Simulation summary

Crystal	Space group	System	Theory	Remark	Result
ordered Al₀.₅Ga₀.₅P	P-4m2, #115	superlattice, 2/2 stacking	revPBE	doubtful	CBM effective mass 0.34 m_0
Ti₂CoRuPt₂Cu₂	Pmmm, #47	superlattice, 2/2 stacking	DFT (PBE)	doubtful: it includes the strain energy of another functional's geometry	E_form -0.46 eV per atom